4H-carborundum, Mn replacing Si, lowest-energy configuration for each charge state
functional: r2SCAN
remark: not checked against measurements
relaxation volume (charge -1, Fermi level at the valence band top): 4.7 Å³
relaxation volume (charge -1, Fermi level at the conduction band bottom): 4.3 Å³
slope of the formation energy with tensile biaxial strain in the (001) plane (charge -1, Fermi level at the valence band top): -156 meV/%
slope of the formation energy with tensile strain under uniaxial stress along [100] (charge -1, Fermi level at the valence band top): -62 meV/%

wurtzite GaN (P63mc), Mn on Ga's site, in its lowest form at each charge
functional: DD-r2SCAN
remark: not checked against measurements
relaxation volume (charge -1, Fermi level at the valence band top): 4.6 Å³
relaxation volume (charge -1, Fermi level at the conduction band bottom): -1.5 Å³
slope of the formation energy with tensile biaxial strain in the (001) plane (charge -1, Fermi level at the valence band top): -66 meV/%
slope of the formation energy with tensile strain under uniaxial stress along [100] (charge -1, Fermi level at the valence band top): -22 meV/%

indium gallium zinc oxide (P2/m), defect pair of N replacing O and N replacing O, ordered cation distribution, stable (not metastable) configuration for each charge state
functional: r2SCAN
remark: not checked against measurements
relaxation volume (charge -1, Fermi level at the valence band top): 2.5 Å³
relaxation volume (charge -1, Fermi level at the conduction band bottom): -0.7 Å³

Nb (Im-3m), Pt on Nb's site
functional: PBEsol
remark: this method missed its lab check
relaxation volume: -4.1 Å³

ScAl (Pm-3m), O interstitial defect, O at its preferred site, with 2 Al and 4 Sc in its coordination shell
functional: r2SCAN
remark: rough, from a coarse k-mesh
relaxation volume: 0.1 Å³

diamond-cubic germanium, Cu at a substitutional site, lowest-energy configuration for each charge state
functional: r2SCAN
remark: the spin is unsure
relaxation volume (charge -1, Fermi level at the valence band top): -4.5 Å³
relaxation volume (charge -1, Fermi level at the conduction band bottom): -11.9 Å³
slope of the formation energy with tensile biaxial strain in the (001) plane (charge -1, Fermi level at the valence band top, minimum over orientations): -91 meV/%
slope of the formation energy with tensile biaxial strain in the (001) plane (charge -1, Fermi level at the valence band top, maximum over orientations): 85 meV/%
slope of the formation energy with tensile strain under uniaxial stress along [110] (charge -1, Fermi level at the valence band top, minimum over orientations): -45 meV/%
slope of the formation energy with tensile strain under uniaxial stress along [110] (charge -1, Fermi level at the valence band top, maximum over orientations): 42 meV/%

niobium trialuminide (I4/mmm), Al self-interstitial, Al-Al dumbbell on the Al site, approximately along ⟨001⟩, D0_22 structure
functional: r2SCAN
relaxation volume (108-site supercell): 19.3 Å³

hafnium metal (P63/mmc), O interstitial defect, energetically preferred site, O with 6 neighboring Hf
functional: r2SCAN
remark: rough, from a coarse k-mesh
relaxation volume: 2.4 Å³